First-principles data

Compound & Case & Functional & Remark & Result \\
\hline
ZrO$_2$:Ce in the polar orthorhombic phase at 12.5% cation substitution, the dopants filling adjacent (100) cation planes in turn & stress-free, Zr28Ce4O64 cell, single domain, axis 1 the long one and 3 along the polarization as counted from fluorite & r2SCAN+rVV10 & not checked against measurements & C11 349 GPa; C22 366 GPa; C33 345 GPa; C23 120 GPa; C13 108 GPa; C12 145 GPa \\
polar orthorhombic (Pca21) Hf$_{0.75}$Zr$_{0.25}$O$_2$ with Sc on 12.5% of the cation sites and compensating vacancies on 3.12% of the O sites & stress-free, one quasi-random Hf21Zr7Sc4O62 cell, single domain, axis 1 the long one and 3 along the polarization as counted from fluorite & DFT (PBEsol) & not checked against measurements & C11 334 GPa; C22 383 GPa; C33 394 GPa; C23 131 GPa; C13 111 GPa; C12 139 GPa \\
Ga-doped wurtzite Zn$_{0.67}$Mg$_{0.33}$O with Ga on 8.33% of cation sites and charge-compensating vacancies on 4.17% of cation sites & stress-free, one quasi-random Zn26Mg16Ga4O48 cell, single domain & DFT (r2SCAN) & not checked against measurements & C11 195 GPa; C12 110 GPa; C13 97 GPa; C33 151 GPa; C44 42 GPa \\
polar orthorhombic (Pca21) HfO$_2$ with Ba on 6.25% of the cation sites and compensating vacancies on 3.12% of the O sites & (111) film at +2% biaxial strain, one quasi-random Hf30Ba2O62 cell, single domain, axis 1 the long one and 3 along the polarization as counted from fluorite & r2SCAN+rVV10 & not checked against measurements & C11 281 GPa; C22 344 GPa; C33 365 GPa; C23 108 GPa; C13 86 GPa; C12 99 GPa \\